r2SCAN run on TiN (titanium nitride) (space group Fm3̄m), ordered alloy with chromium at a site fraction x = 1/8 on the titanium sublattice, neutral Ti7CrN8 cell of symmetry Fm-3m, in tension along [100], other stresses relaxed (remark: the magnetic moment jumps along the path) finished: total magnetization per 16-atom cell under 0% tensile strain = 0.98 μ_B, total magnetization per 16-atom cell under 1% tensile strain = 0.98 μ_B, total magnetization per 16-atom cell under 2.5% tensile strain = 0.99 μ_B, total magnetization per 16-atom cell under 5% tensile strain = 1.06 μ_B, total magnetization per 16-atom cell under 6.2% tensile strain = 1.14 μ_B, total magnetization per 16-atom cell under 7% tensile strain = 1.24 μ_B
PBEsol run on Co (cobalt) (space group P6₃/mmc), under a constant hydrostatic tension of 2 GPa, in shear on (0001) along [1-100], other stresses relaxed, stress and strain counted from the hydrostatic state finished: net magnetisation per cell of 2 atoms at 0% shear deformation = 3.16 μ_B, net magnetisation per cell of 2 atoms at 1.4% shear deformation = 3.16 μ_B, net magnetisation per cell of 2 atoms at 3.5% shear deformation = 3.16 μ_B, net magnetisation per cell of 2 atoms at 7% shear deformation = 3.17 μ_B, net magnetisation per cell of 2 atoms at 8.8% shear deformation = 3.18 μ_B, net magnetisation per cell of 2 atoms at 9.3% shear deformation = 3.18 μ_B